Calculated properties

1. Hf2AlN(11-20) surface (R-3m), 7.9 Å slab: HSE work function 3.4 eV
2. AlB6N7 (C2), Si substituting for B (site 3 of 3), 1 in 24: MS1 calculated widest DOS gap near the Fermi level E_F 4.225 eV, calculated E_LUMO − E_HOMO 0.000 eV
3. rhombohedral Al4C3 (R-3m), Mn substituting for Al (site 2 of 2), 1 in 16: SCAN (remark: doubtful: it includes the strain energy of another functional's geometry) substitutional energy 1.5 eV
4. MgPt2Al (I4/mmm): optB88-vdW density of states within about 0.4 eV of the Fermi energy 0.301 states/eV per atom
5. V3Mn4Ga (Pmmm): PBEsol+DMFT largest long-lived d-shell local moment in the paramagnetic state 1.198 μ_B, maximum instantaneous local moment of a d shell 2.319 μ_B
6. K3B6O10Br (R3m), substitutional Rb impurity at the K site, 1/6 substitution: HSE substitutional energy 0.2 eV
7. MnCo2Al (Fm-3m), substitutional Fe impurity at the Al site, 1/8 substitution: GGA-PBEsol substitutional energy 1.4 eV
8. Sr3Ca2Al5Sn (P-6m2), Cd substituting for Ca, 25% Cd: GGA-PBEsol density of states within about 0.4 eV of the Fermi energy 0.462 states/eV per atom
9. Cs2TeCl4I2 (I4/mmm): optPBE-vdW average electron effective mass 0.50 m_0
10. hcp Fe (P63/mmc), substitutional Zn atom, 1/36 substitution: PBEsol+DMFT largest long-lived d-shell local moment in the paramagnetic state 0.461 μ_B, maximum instantaneous local moment of a d shell 1.885 μ_B
11. quadruple perovskite CaCu3Mn4O12 (Im-3), substitutional Fe impurity at the Mn site, 12.5% Fe substitution: PBEsol+U M_tot per cell 31 μ_B, largest single-site spin moment (m_max) 4.132 μ_B
12. Mn2AlO6 (P-31m): GGA-PBEsol lowest optical-branch frequency at the BZ center (negative for an imaginary mode) 213.5 1/cm
13. HfNb2Sn (P21/m): HSE12 density of states within about 0.2 eV of the Fermi energy 0.500 states/eV per atom
14. TlGeSbBr6(11-20) surface (P312), 10.7 Å slab: HSE (remark: doubtful: the cells may differ in a second way, such as a distortion that only some of them made, so their differences needn't come from the stated change) calculated min. direct gap 3.076 eV
15. Al5AsTe2Se2 (Immm): optB88-vdW formation energy per atom -0.4 eV atom⁻¹
16. LuH3 (P-3c1), Hf substituting for Lu, 1 in 6: r2SCAN+SOC substitutional energy 1.2 eV